Crystal	Space group	Method	Result
CsOsO3N	Pnma	DFT-r2SCAN	calculated least direct gap 3.41 eV; calculated band gap with spin-orbit coupling 3.29 eV
SnGe3Br8	R-3m	DFT-HSE06	calculated least direct gap 2.76 eV; calculated band gap with spin-orbit coupling 2.61 eV; calculated least direct gap with spin-orbit coupling 2.72 eV
AgIn2F7	R-3m	DFT-r2SCAN	shear modulus 23.0 GPa; Young's modulus 63.6 GPa; Poisson ratio 0.39; density 5.88 g/cm³; hydrostatic bulk modulus 92.2 GPa; universal anisotropy index 2.0
Y3C2Bi	P6_3/mmc	DFT-r2SCAN	electrons per atom (filled shells, Y 4d) 1.9; electrons per atom (filled shells, C 2p) 3.4; band centre from the Fermi level (filled shells, C 2p) -0.82 eV; electrons per atom (filled shells, Bi 6s) 1.8; band centre from the Fermi level (filled shells, Bi 6s) -10.63 eV; electrons per atom (filled shells, Bi 6p) 3.4
Cs2RbMnO4	Imm2	r²SCAN+U	electron mass (along b) 4.0 m_e; electron mass (along a) 9.6 m_e; electron mass (along c) 13 m_e
Ca7Pt2Au2	Imm2	DFT-r2SCAN	colour CIELAB (L*) 85; colour CIELAB (a*) -3; colour CIELAB (b*) 17; colour CIELAB (C*) 17
CaHg4F12	I4/mmm	DFT-r2SCAN	energy of formation -1.9 eV/atom
Ca2Ga2O5	Ima2	DFT-r2SCAN	electron density of states mass 0.33 m_e; effective density of conduction states at 300 K 4.9e+18 per cm³; distance to the next conduction band 2.41 eV; hole mass 1.1 m_e; hole density of states mass 3.4 m_e; effective density of valence states at 300 K 1.6e+20 per cm³